First-principles data

Formula	Symmetry	Case	Functional	Remark	Result
monoclinic HfO<sub>2</sub>	-	Mn<sub>Hf</sub>, charge -1, spin 2, about C1 symmetry, nucleus: O with 3 Hf at 2.06 to 2.11 Å, 2.72 Å from the atom with the most spin	DFT-HSE06	-	isotropic ¹⁷O hyperfine coupling a -2.16 MHz; axial ¹⁷O hyperfine coupling b (A∥ = a + 2b) -1.02 MHz; quadrupole coupling eQVzz/h of ¹⁷O 2.05 MHz; field-gradient asymmetry η 0.31; net spin on the atom (in its Voronoi cell) 0.015 electrons; net s spin on the atom (in its PAW sphere) 0.001 electrons
Ti<sub>2</sub>ReB<sub>2</sub>	P4/mbm	at the r2SCAN equilibrium geometry	r²SCAN + SOC + Boltzmann transport with a constant mean free path	not checked against measurements	transverse orbital magnetoresistance Δρ/ρ (averaged over three axes, with field times mean free path at 100 T nm) 1.2 %; transverse orbital magnetoresistance Δρ/ρ (averaged over three axes, with field times mean free path at 1000 T nm) 37 %; longitudinal orbital magnetoresistance Δρ/ρ (averaged over three axes, with field times mean free path at 100 T nm) 0.38 %; longitudinal orbital magnetoresistance Δρ/ρ (averaged over three axes, with field times mean free path at 1000 T nm) 4.6 %